{"formula": "bare Ru(0001) surface", "case": "Si atom (bonded to H and 3 Cl) of intact adsorbed SiHCl3, areal coverage of 0.99 per square nanometer", "xc": "r²SCAN ΔSCF on r²SCAN+rVV10 geometries", "remark": "its lab check passed, but had no case like this; at best metastable, as a reacted form is lower", "Si 2p3/2 core-electron binding energy (CEBE) from E_F on a scale anchored to one measured line [eV]": 103.07}
{"formula": "clean Si(100)-p(2×2) surface with asymmetric dimers", "case": "surface Si atom (bonded to 3 Si, and to N of the adsorbate; 0.2 Å below the adsorbate-free surface's top heavy atom) beside the adsorbed product of the step HfCp(NMe2)3 → Hf(C5H5)(NMe2)2* + NMe2*, areal coverage of 0.85 per square nanometer", "xc": "HSE06 ΔSCF on r²SCAN+rVV10 geometries", "remark": "its lab check passed, but had no case like this; the product may have lower forms", "BE(Si 2p3/2) relative to E_vac of the surface prior to adsorption (single-line experimental calibration) [eV]": 104.55, "Si 2p3/2 core-level shift with respect to the substrate line [eV]": 0.26}
{"formula": "Mo(110), with half a layer of O in threefold hollows (2×1)", "case": "Si atom (in C3H9Si; bonded to 3 C, and to O of the surface) of reacted SiHMe3 (split into C3H9Si (on O) and H (on Mo)), coverage 0.89 per nm²", "xc": "r²SCAN ΔSCF on r²SCAN+rVV10 geometries", "remark": "its lab check passed, but had no case like this; other products may be lower", "Si 2p3/2 core-electron binding energy (CEBE) from E_F on a scale anchored to one measured line [eV]": 100.92}
{"formula": "hydroxylated monoclinic HfO2(-111) surface (2.3 terminal OH/nm², 2.3 bridging OH/nm²)", "case": "Si atom (in C3H9Si; bonded to 3 C, and to O of the surface) of reacted SiMe3Cl (split into C3H9Si (on O) and Cl (on Hf)), areal coverage of 0.76 per square nanometer", "xc": "PBEsol ΔSCF on r²SCAN+rVV10 geometries", "remark": "its lab check passed, but had no case like this; other products may be lower", "BE(Si 2p3/2) relative to E_vac of the surface prior to adsorption (single-line experimental calibration) [eV]": 106.20}
{"formula": "Si0.5Ge0.5(100)-(2×1), with one H on each dimer atom", "case": "Si atom (in C3H9Si; bonded to 3 C, and to Si of the surface) of the adsorbed product of the step Si-H* + SiMe3(NMe2) → Si-SiMe3* + HNMe2, coverage 0.82 per nm²", "xc": "r²SCAN ΔSCF on r²SCAN+rVV10 geometries", "remark": "its lab check passed, but had no case like this; one random arrangement of the alloy; the product may have lower forms", "BE(Si 2p3/2) relative to E_vac of the surface prior to adsorption (single-line experimental calibration) [eV]": 104.46, "Si 2p3/2 core-level shift with respect to the substrate line [eV]": 0.51, "initial-state contribution to the Si 2p3/2 core-level shift relative to the substrate peak [eV]": -0.62, "Si 2p3/2 final-state shift vs. the substrate line [eV]": 1.13}
{"formula": "clean Si-Co-Si trilayer-terminated CoSi2(111)", "case": "surface Si atom (bonded to 3 Co and 2 Si, and to Cl and Zr of the adsorbate; level with the adsorbate-free surface's top heavy atom; one of 2 alike) beside intact adsorbed ZrCl4, areal coverage of 0.91 per square nanometer", "xc": "RPBE ΔSCF on r²SCAN+rVV10 geometries", "remark": "its lab check passed, but had no case like this; at best metastable, as a reacted form is lower", "Si 2p3/2 core-electron binding energy (CEBE) from E_F on a scale anchored to one measured line [eV]": 99.52, "Si 2p3/2 core-level shift with respect to the substrate line [eV]": 0.03}
{"formula": "NiSi(010) (clean surface, Pnma indexing, b = shortest axis)", "case": "surface Si atom (bonded to 4 Ni and Si, and to S of the adsorbate; level with the adsorbate-free surface's top heavy atom) beside intact adsorbed SOCl2, areal coverage of 0.89 per square nanometer", "xc": "PBEsol ΔSCF on r²SCAN+rVV10 geometries", "remark": "its lab check passed, but had no case like this; the thin slab distorts; the surface is metastable, as it has a lower form; at best metastable, as a reacted form is lower", "Si 2p3/2 core-electron binding energy (CEBE) from E_F on a scale anchored to one measured line [eV]": 99.81, "Si 2p3/2 core-level shift with respect to the substrate line [eV]": 0.05}
{"formula": "β-Si3N4(10-10) (4.5 NH2/nm², 4.5 NH/nm²)", "case": "surface Si atom (bonded to 3 N, and to O of the adsorbate; 1.8 Å below the adsorbate-free surface's top heavy atom) beside reacted atomic O (turned into H2NO (with NH2 from the slab, on Si)), areal coverage of 0.76 per square nanometer", "xc": "PBEsol ΔSCF on r²SCAN+rVV10 geometries", "remark": "its lab check passed, but had no case like this; other products may be lower", "BE(Si 2p3/2) relative to E_vac of the surface prior to adsorption (single-line experimental calibration) [eV]": 105.75, "Si 2p3/2 core-level shift with respect to the substrate line [eV]": 0.30}
{"formula": "a-SiO2 functionalized with OH at 4.1 groups/nm²", "case": "surface Si atom (bonded to 4 O, and to O of the adsorbate; 1.4 Å below the adsorbate-free surface's top heavy atom) beside intact adsorbed Ti(OMe)4, areal coverage of 0.69 per square nanometer", "xc": "r²SCAN ΔSCF on r²SCAN+rVV10 geometries", "remark": "its lab check passed, but had no case like this; one small patch, and a learned potential made the glass; the surface is metastable, as it has a lower form", "BE(Si 2p3/2) relative to E_vac of the surface prior to adsorption (single-line experimental calibration) [eV]": 109.05, "Si 2p3/2 core-level shift with respect to the substrate line [eV]": 0.19, "initial-state contribution to the Si 2p3/2 core-level shift relative to the substrate peak [eV]": 0.38, "Si 2p3/2 final-state shift vs. the substrate line [eV]": -0.19}
{"formula": "bare Cu(111) surface", "case": "Si atom (bonded to 3 H and N, and to 3 Cu of the surface; one of 2 alike) of intact adsorbed trisilylamine, areal coverage of 1.14 per square nanometer", "xc": "PBEsol ΔSCF on r²SCAN+rVV10 geometries", "remark": "its lab check passed, but had no case like this", "Si 2p3/2 core-electron binding energy (CEBE) from E_F on a scale anchored to one measured line [eV]": 100.79}
{"formula": "gaseous disilazane", "case": "Si atom (bonded to 3 H and N; one of 2 alike), single molecule in vacuum", "xc": "RPBE ΔSCF on r²SCAN+rVV10 geometries", "Si 2p3/2 binding energy (referenced to the vacuum level, calibrated to one measured line) [eV]": 107.03, "ΔE_B(Si 2p3/2) relative to Si bound to 4 H in SiH4(g) [eV]": -0.07}
{"formula": "bare monoclinic ZrO2(-111)", "case": "Si atom (in SiH3; bonded to 3 H, and to O of the surface) of reacted Si2H6 (split into SiH3 (on O) and SiH3 (on Zr)), coverage 0.75 per nm²", "xc": "r²SCAN ΔSCF on r²SCAN+rVV10 geometries", "remark": "its lab check passed, but had no case like this; other products may be lower", "BE(Si 2p3/2) relative to E_vac of the surface prior to adsorption (single-line experimental calibration) [eV]": 106.19}
{"formula": "Ir(111) with one fcc-bound O atom per four top-layer Ir atoms (2×2 periodicity)", "case": "Si atom (in Cl3Si; bonded to 3 Cl, and to O of the surface) of reacted SiCl4 (split into Cl3Si (on Ir and O) and Cl (on Ir)), areal coverage of 0.98 per square nanometer", "xc": "RPBE ΔSCF on r²SCAN+rVV10 geometries", "remark": "its lab check passed, but had no case like this; other products may be lower", "Si 2p3/2 core-electron binding energy (CEBE) from E_F on a scale anchored to one measured line [eV]": 102.03}
{"formula": "clean C54 TiSi2(001) surface", "case": "surface Si atom (bonded to 2 Si and 3 Ti, and to F of the adsorbate; level with the adsorbate-free surface's top heavy atom; one of 2 alike) beside reacted octafluorocyclobutane (split into F (on Ti), C4F5 (on Ti) and 2 × F (on Si and Ti)), areal coverage of 0.64 per square nanometer", "xc": "r²SCAN ΔSCF on r²SCAN+rVV10 geometries", "remark": "its lab check passed, but had no case like this; the thin slab distorts; the surface is metastable, as it has a lower form; other products may be lower", "Si 2p3/2 core-electron binding energy (CEBE) from E_F on a scale anchored to one measured line [eV]": 100.01, "Si 2p3/2 core-level shift with respect to the substrate line [eV]": 1.04, "initial-state contribution to the Si 2p3/2 core-level shift relative to the substrate peak [eV]": 1.04, "Si 2p3/2 final-state shift vs. the substrate line [eV]": 0.00}
{"formula": "pristine RuAl (110) facet", "case": "Si atom (bonded to 3 H and N) of intact adsorbed SiH3(NEt2), areal coverage of 1.00 per square nanometer", "xc": "PBEsol ΔSCF on r²SCAN+rVV10 geometries", "remark": "its lab check passed, but had no case like this; at best metastable, as a reacted form is lower; the hole is probably overscreened in this small cell; a charge-transfer final state, so the main line may lie higher", "Si 2p3/2 core-electron binding energy (CEBE) from E_F on a scale anchored to one measured line [eV]": 101.22}
{"formula": "(0001)-oriented 4H-SiC with all top-layer Si atoms capped 1:1 by H", "case": "surface Si atom (bonded to 3 C, and to C of the adsorbate; level with the adsorbate-free surface's top heavy atom) beside reacted CF2 (turned into CHF2 (with H from the slab, on Si)), areal coverage of 1.02 per square nanometer", "xc": "HSE06 ΔSCF on r²SCAN+rVV10 geometries", "remark": "other products may be lower", "BE(Si 2p3/2) relative to E_vac of the surface prior to adsorption (single-line experimental calibration) [eV]": 105.70, "Si 2p3/2 core-level shift with respect to the substrate line [eV]": 0.06}